Simulation summary

Compound  System  Functional  Remark  +2/0 trap level above the valence band edge of amorphous Al2O3 [eV]
oxygen vacancy (V_O) close to the interface between amorphous Al2O3 and amorphous SiO2  2-coordinated site (all Si) in amorphous SiO2, 4.7 Å away from interface 1  HISS  one site in one model; the same calculation in HSE06 missed its lab check  2.83